Computed values

According to EV93, TiVN (P3m1) has a density of states within about 0.2 eV of the Fermi energy of 0.403 states/eV per atom and an avg. Fermi velocity vF of 2.285 10⁵ m/s. At the HSE12s level, Ga3InIr4La2 (P-4m2, No. 115) shows an elastic modulus C33 of 207.1 GPa, an elastic modulus C44 of 32.33 GPa and a Poisson's ratio (Voigt–Reuss–Hill average) of 0.372. At the MVS level, the (100) surface of La2Ru2Al (Immm) (4.0 Å film) shows a work function Φ of 2.7 eV. At the AM05 level, AlRh2Mn (Fm-3m, No. 225) shows a density of states within about 0.4 eV of the Fermi energy of 0.589 states/eV per atom, a DOS spin polarization near EF of 78.51 % and a highest spin moment of any atom of 3.335 μB. According to DFT-r2SCAN, Nb2NiS4Te2 (C2/m, No. 12) has a density of states within about 0.4 eV of the Fermi energy of 0.227 states/eV per atom. At the DFT-r2SCAN level, the (100) surface of TiPd2Au4 (C2/m) (13.5 Å film) shows a surface energy of 1.4 J m-2. At the DFT-r2SCAN level, the (110) RuTi5 surface (P4/mmm, No. 123) (8.5 Å film) shows a surface energy of 1.9 J m-2. According to DFT-HSE06, Y3CuGeSe7 (P63) has a length of lattice vector a of 10.28 angstrom and a unit-cell edge length c of 6.115 angstrom. In experiments on it, a = 10.237, c = 6.057 Å (hexagonal). At the DFT-HSE06 level, the (100) SnAu surface (Pnma, No. 62) (17.3 Å film) (remark: doubtful: it includes the strain energy of another functional's geometry) shows a surface energy of 0.7 J m-2. At the DFT-PBEsol level, the (100) CoWZrSi2 surface (I-4m2, No. 119) (3.7 Å film) shows a net magnetic moment μ of 0.0 μB per atom. At the DFT-PBEsol level, a neutral O vacancy (site 8 of 9) in TiNbO4 (Cm) (36-atom cell, from the pure elements) shows a formation enthalpy of 5.9 eV. According to DFT-PBEsol, Ni11CoFe4 (P4/mmm, No. 123) has an elastic modulus C13 of 178.7 GPa, an elastic modulus C33 of 329.3 GPa, an elastic modulus C44 of 158.4 GPa, a highest spin moment of any atom of 2.865 μB and a Poisson's ratio (Voigt–Reuss–Hill average) of 0.284. According to DFT-PBEsol, Ni4Mg3P4 (C2/m, No. 12) has a density of states within about 0.4 eV of the Fermi energy of 0.418 states/eV per atom. At the DFT-r2SCAN level, a neutral Te antisite on the Y site in YTe2 (P4/nmm, No. 129) (24-atom cell) (remark: doubtful: the cell's symmetry or starting geometry may have kept it from a lower structure) shows a density of states within about 0.4 eV of the Fermi energy of 0.310 states/eV per atom. At the DFT-r2SCAN level, an In-on-Zn substitution (site 2 of 2) in Zn2HgCdSe4 (P1, No. 1) (1 in 8) shows an energy of substitution of 1.0 eV. According to r²SCAN+SOC, Al2RhTa (P4/mmm, No. 123) (remark: doubtful) has an avg. Fermi velocity vF of 5.321 10⁵ m/s. According to rev-vdW-DF2, TiTa2NbC4 (I-4m2) (remark: doubtful: it includes the strain energy of another functional's geometry) has a formation energy of -0.8 eV per atom. According to DFT-r2SCAN, a slab cut parallel to the (100) plane of Al3YO6 (about 10 Å thick (on the ordered crystal's own axes), with Sc for the outermost Al) has an ionization energy of 2.6 eV. According to DFT-PBEsol, a (100) film of Rb2NiSb2 (about 7 Å thick (on the ordered crystal's own axes), with Bi for the outermost Sb) has an ionization energy of 2.5 eV. At the DFT-r2SCAN level, CdPb2STe2 (P-3m1, No. 164) shows a calculated minimum direct band gap of 1.113 eV. According to DFT-HSE06, a Sn-on-P substitution (next to 1 B) in Ga2B3P5 (Imm2, No. 44) (1 in 15) has a calculated largest eigenvalue gap in the neighborhood of the Fermi level of 0.249 eV and a calculated energy gap between occupied and unoccupied states of 0.000 eV. According to DFT-PBEsol, Ga5AlCu2La2 (Amm2, No. 38) has a longitudinal wave speed cL in a polycrystal of 4.744 km s⁻¹, a transverse acoustic velocity vT in polycrystalline form of 2.720 km s⁻¹ and an elastic Debye temperature θD of 338.9 K. At the r²SCAN+SOC level, a neutral H interstitial in AuBe12 (I4/mmm, No. 139) (52-atom cell) shows a density of states within about 0.4 eV of the Fermi energy of 0.211 states/eV per atom. According to rSCAN, BiAuPtBaSb (P21/m, No. 11) has a calculated energy band gap of 0.0 eV. At the DFT-PBEsol level, AlCu4Pt2 (Cm, No. 8) shows an average volume per atom of 13 Å³ per atom. According to DFT (LDA), Ni7Sc3P4 (C2/m, No. 12) has a density of states within about 0.4 eV of the Fermi energy of 0.610 states/eV per atom. At the DFT-HSE06 level, cubic potassium copper trifluoride shows a density of states within about 0.4 eV of the Fermi energy of 0.274 states/eV per atom. At the v2-sregTM level, the (001) HgPd surface (P213, No. 198) (13.0 Å film) shows a work function Φ of 4.5 eV. At the SG4 level, NbGa2PO8 (P-4, No. 81) shows a me* of 1.62 m_e. At the DFT-HSE06 level, the (010) AuPtCa2 surface (Amm2, No. 38) (7.8 Å film) shows a work function Φ of 3.0 eV. At the r²SCAN+rVV10+SOC level, an Al-on-Si substitution in linzhiite (iron disilicide) (1 in 36) shows a density of states within about 0.4 eV of the Fermi energy of 0.341 states/eV per atom. According to PET-OMat-S (machine-learned potential), a Fe-on-Ni substitution (site 1 of 3) in Ni7Co (P-6m2, No. 187) (1 in 21) has an energy of substitution of -0.4 eV.